Computed values

| compound | space group | method | result |
|---|---|---|---|
| purple plague (AuAl₂) | Fm3̄m, no. 225 | AM05 | density of states within about 0.2 eV of the Fermi level 0.301 states/eV per atom; mean Fermi velocity 11.05 10⁵ m/s |
| CaLaAg₂Pb₂ | P3̄m1, no. 164 | HSE | density of states within about 0.2 eV of the Fermi level 0.326 states/eV per atom |
| V2Ta2Mo3 | C2/m | LDA (VWN) | density of states within about 0.2 eV of the Fermi level 0.771 states/eV per atom |
| LaPd₂Al₂ | P4/nmm, no. 129 | GGA-PBEsol | density of states within about 0.2 eV of the Fermi level 0.721 states/eV per atom |